{"compound": "reaction of adsorbed H2 with adsorbed O to give adsorbed OH and adsorbed H on the Al-terminated (100) surface of RuAl", "method": "optB88-vdW//rev-vdW-DF2", "remark": "the same calculation in rev-vdW-DF2 missed its lab check", "activation barrier with respect to the separately adsorbed reactants [eV]": 0.28}
{"compound": "single Mo adatom on α-cristobalite SiO2(101) with 4.9 Si-CH3 per nm²", "system": "without surface reaction", "method": "rev-vdW-DF2", "remark": "the same calculation in r2SCAN+rVV10 missed its lab check; rests on an intact structure that is metastable against reacting with the surface", "single-atom adsorption strength relative to the gas-phase atom (higher = more strongly bound) [eV]": 0.23}
{"compound": "MgF2(110)", "system": "reaction MgCl2* → Mg vacancy + MgCl2(g) at a top Mg atom (originally bonded to 5 F), 1.58 nm² cell", "method": "RPBE//r²SCAN+rVV10", "remark": "not checked against measurements; a state may be metastable", "etch product desorption energy [eV]": 2.41}
{"compound": "a-HfO2 (6.7 OH/nm²)", "system": "bis(cyclopentadienyl)dimethylhafnium adsorbed on a full inhibitor layer of aniline (bound by aniline + OH* → C6H6N* + H2O; 4.2 per nm²), less one molecule per cell,, lateral cell area: 1.19 nm²", "method": "r²SCAN+rVV10", "remark": "one patch of a glass that a learned potential made", "shortest distance from the molecule's C to an inhibitor's H [Å]": 2.78, "height of the precursor Hf atom above the topmost heavy atom of the undisturbed layer [Å]": 1.5, "net molecular charge in the adsorbed state (Bader partitioning) [e]": -0.01}
{"compound": "gaseous NiCl2(cod)", "system": "name: dichloro(1,5-cyclooctadiene)nickel", "method": "binary-encounter-Bethe (BEB) theory on Hartree-Fock orbitals with an ωB97M-V threshold", "remark": "not checked against measurements; Hartree-Fock's electronic state may differ from DFT's", "peak electron-impact total ionization cross section (TICS) [Å²]": 26.5, "electron energy at which the ionization cross section peaks [eV]": 77}
{"compound": "substitutional P on the Ti site in amorphous TiN", "system": "site average", "method": "DFT-r2SCAN", "remark": "a learned potential made the glass", "net atomic charge of P from Bader analysis [e]": 1.06, "QTAIM atomic volume of P [Å³]": 13.0, "on-site magnetic moment of P [μ_B]": 0.0, "distance between P and the closest atom [Å]": 1.70}
{"compound": "decomposition of surface-bound Ni(cyclo-CCHCHCHCH)(NO) to adsorbed Ni(NO) and adsorbed cyclo-CCHCHCHCH on nickel (111)", "method": "harmonic transition-state theory on rev-vdW-DF2", "remark": "this method missed its lab check on barriers; a ligand is bound by another atom than usual; close to its periodic image, so may depend on the cell's size", "log10 of the rate constant of the forward reaction in s⁻¹ at 200 °C": -0.2, "log10 of the rate constant of the forward reaction in s⁻¹ at 300 °C": 2.1, "log10 of the rate constant of the forward reaction in s⁻¹ at 400 °C": 3.7, "lg(k_rev/s⁻¹) at 300 °C, site-normalised, unit coverages": 11.5}
{"compound": "fcc-Cu Σ9 ATGB with boundary planes (552) and (-1-12) and rotation axis [1-10]", "method": "r²SCAN + Landauer transport", "remark": "this method missed its lab check; may depend on the cell's size; the boundary changed form in its last relaxation", "specific resistance (resistance × area) [fΩ m²]": 0.186, "average probability that an electron coming from the (552) grain is reflected [%]": 18.3, "average probability that an electron coming from the (-1-12) grain is reflected [%]": 16.6, "Landauer G/A [×10¹⁵ S/m²]": 0.9401}
{"compound": "Sc-substituted GaN in the layered hexagonal phase, kept flat, with Sc at 33.3% cation-site occupancy", "system": "epitaxially strained to the (0001) plane of the wurtzite phase at +2% biaxial strain, single Ga32Sc16N48 SQS", "method": "r²SCAN+rVV10", "remark": "not checked against measurements", "total energy relative to the wurtzite-structure film [meV per formula unit]": 217.5}
{"compound": "bond scission of adsorbed SiCl3N(CH3)2 that gives N(CH3)2* and SiCl3* on the Si-terminated (10-12) surface of NbSi2", "method": "optB88-vdW//rev-vdW-DF2", "remark": "not checked against measurements", "ΔE_rxn (species adsorbed separately) [eV]": -0.81}
{"compound": "amorphous Ga2O3", "system": "Ga atom (bonded to 4 O; to 6 O without the defect; 2.93 Å from the defect) at interstitial H (charge +1; as a hydroxyl; nearest metals Ga at 2.5 Å, Ga at 2.6 Å, Ga at 2.9 Å, Ga at 3.0 Å and Ga at 3.3 Å)", "method": "HSE06 on r²SCAN geometries", "remark": "such values missed their lab check; a learned potential made the glass", "C_Q(⁷¹Ga) [MHz]": -21.7}
{"compound": "amorphous In-Ga-Zn oxide (In:Ga:Zn = 1:3:6)", "system": "Zn atom (neighbours O at 2.00, 2.02 and 2.06 Å; nearest metal Zn at 2.72 Å; 2.1 Å from the defect) at an O vacancy (charge +1; the missing O was bonded to 1 Ga and 3 Zn; nearest metals Zn at 1.8 Å, Zn at 2.1 Å, Zn at 2.3 Å, Ga at 2.7 Å and Zn at 2.9 Å)", "method": "DFT-r2SCAN", "remark": "not checked against measurements; a learned potential made the glass; the isotropic part lacks core polarization; this form is never the stable one in HSE06", "isotropic part of the ⁶⁷Zn hyperfine interaction [MHz]": 309, "principal ⁶⁷Zn HFCC (smallest in magnitude) [MHz]": 298, "intermediate-magnitude principal value of the ⁶⁷Zn hyperfine tensor [MHz]": 300, "⁶⁷Zn HFC tensor principal value of greatest magnitude [MHz]": 330}
{"compound": "amorphous InGaZnO4", "system": "O atom (bonded to 1 In, 2 Ga and 1 Zn; 3.75 Å from the defect) at interstitial H (charge -1; as a hydroxyl; nearest metals Ga at 2.5 Å, Ga at 2.7 Å, In at 2.8 Å, Ga at 3.2 Å and Zn at 3.2 Å)", "method": "DFT-r2SCAN", "remark": "such values missed their lab check; a learned potential made the glass; it may ionize in a larger cell; metals trap two of the electrons, and in HSE06 such forms are almost never as stable as charge +1; includes a lasting rearrangement of the glass", "¹⁷O C_Q [MHz]": 3.26, "η (EFG)": 0.39}
{"compound": "gas-phase reaction Si(NHiPr)(NMe2)3 → Si(NMe2)3 + NHiPr", "method": "a collision-limit estimate on r²SCAN-D4//PBE0-D3(BJ)", "remark": "not checked against measurements", "maximum possible log10 k∞ at 200 °C, k∞ in s⁻¹": -23.2, "maximum possible log10 k∞ at 300 °C, k∞ in s⁻¹": -15.4, "maximum possible log10 k∞ at 400 °C, k∞ in s⁻¹": -9.9}
{"compound": "an extra O atom in amorphous W4N", "system": "in one cell, at the highest saddle of the easiest endless path, with nearby atoms W 2.00, W 2.00, W 2.10, W 2.11 Å away, without zero-point energy", "method": "PBEsol on rescaled r²SCAN geometries", "remark": "not checked against measurements; the glass itself settled at a site, which makes this unsure; a most stable site has a host atom moved to another place, and a lower one may have been missed; for H in metallic glasses such barriers are mostly above the measured ones; a learned potential made the glass", "activation energy of the diffusion coefficient [eV]": 2.18}
{"compound": "wet-etch step in which aqueous F⁻ breaks the Si-O bond of the SiO2 cluster model Si(OH)F2-OSiH3", "system": "3 added explicit waters, c(etchant) = 1 mol/L, associative path instead of the lowest path located", "method": "ωB97M-V/SMD//B3LYP-D4", "remark": "this method missed its lab check; rough, as a constrained structure stands in for a saddle", "Gibbs free energy barrier at 25 °C (largest rise from the reactants or any preceding minimum) [kJ/mol]": 72.8}
{"compound": "decomposition of CH3CH2OH* to CH2CH2OH* + H* on the (0001) surface of ruthenium precovered with ethylbenzene at 1.3 molecules per square nanometer", "system": "1.59 nm² cell, PhEt: ethylbenzene", "method": "rev-vdW-DF2", "remark": "this method missed its lab check on clean surfaces' barriers; the clean surface's cell may differ in width", "transition-state destabilisation relative to the clean surface, both energies referenced to the gas (positive = less stable) [eV]": 0.37}
{"compound": "4H-SiC", "system": "defect pair of P substituting for Si and a missing Si atom, 4H polytype, charge -1, spin 1, on the hexagonal site of Si and the quasi-cubic site of Si, about Cs symmetry, nucleus: Si with 4 C at 1.82 to 1.92 Å, 3.68 Å from the atom with the most spin", "method": "DFT-HSE06", "remark": "the isotropic part lacks core polarization", "²⁹Si A-tensor principal component of least magnitude [MHz]": 10.7, "intermediate-magnitude principal value of the ²⁹Si hyperfine tensor [MHz]": 10.8, "largest-magnitude principal value of the ²⁹Si hyperfine tensor [MHz]": 11.0}
{"compound": "previously adsorbate-free (110) face of rutile-structure TiO2 in which 2 fluorine atoms take the place of each of 0.9 oxygen atoms per nm²", "system": "reaction O(surface) + F2(g) → 2 F(surface) + 1/2 O2(g), lateral cell area of 1.15 nm²", "method": "RPBE//r²SCAN+rVV10", "remark": "not checked against measurements; a rebuilt layer, which a real surface needn't reach; sensitive to the slab's thickness", "mean ΔE_rxn from zero up to this coverage [eV]": -4.55}
{"compound": "Ir(111) with one fcc-bound O atom per four top-layer Ir atoms (2×2 periodicity)", "system": "F atom (bonded to Ir of the surface; one of 2 alike) of reacted XeF2 (split into Xe (on Ir) and 2 × F (on Ir)), 0.98 nm⁻² coverage", "method": "RPBE ΔSCF on r²SCAN+rVV10 geometries", "remark": "its lab check passed, but had no case like this; other products may be lower", "F 1s binding energy (referenced to the Fermi level, calibrated to one measured line) [eV]": 681.96}
{"compound": "an adlayer of SiCl on Si-terminated HfSi(210) (axes b < c < a)", "system": "1.07 nm² cell", "method": "rev-vdW-DF2", "remark": "not checked against measurements; at best metastable in rev-vdW-DF2", "average formation energy per adsorbate at a coverage of 1.9 nm⁻², relative to gas-phase SiH4, HCl and H2 [eV]": -1.54, "average formation energy per adsorbate at a coverage of 2.8 nm⁻², relative to gas-phase SiH4, HCl and H2 [eV]": -1.48}
{"compound": "clean (100) facet of TiN", "system": "ordered monolayer of the thiol C10H5F17S (R-SH → RS* + ½ H2, R = 1H,1H,2H,2H-perfluorodecyl), surface density 2.8 molecules per nm², 1 in each cell", "method": "rev-vdW-DF2", "number of gauche defects in the tails [per cell]": 0, "average number of molecule–surface bonds [per molecule]": 2, "mean S_ads–Ti_surf bond length [Å]": 2.63}
{"compound": "Hf0.5Zr0.5O2:Ga (Pca2₁, 12.5% cation-site substitution, 3.12% of O sites vacant for charge balance)", "system": "zero external stress, single Hf14Zr14Ga4O62 SQS cell, concerted ferroelectric switching by O migration across the cation layers via Pbcm", "method": "r²SCAN+rVV10", "remark": "includes an atom's hop to another site", "average anion displacement relative to the cations [Å]": 0.812, "effective anion charge averaged over the switching path [e]": -2.01}
{"compound": "RuSi", "space_group": "#221", "system": "1/2[1-11](110) slip", "method": "LDA on r²SCAN geometries", "remark": "not checked against measurements", "γ-surface energy at the full slip vector, atoms relaxed only perpendicular to the slip plane [mJ/m²]": 1568}